formula  system  theory  remark  C Bader charge (ground state) [e]  Bader atomic charge q(C) in the core-hole final state, hole charge counted [e]  increase in the adsorbate's Bader electron population with the core hole (an overestimate of the charge transfer)
CH₃-functionalized a-SiO₂ with 4.1 Si-CH₃ sites per nm²  C atom (in a molecule with no bond to the surface; bonded to 2 H, N and C) of intact adsorbed (3-aminopropyl)triethoxysilane, surface coverage 0.69 nm⁻²  r2SCAN on r2SCAN+rVV10 geometries  one small patch, and a learned potential made the glass  0.44  -0.74  0.06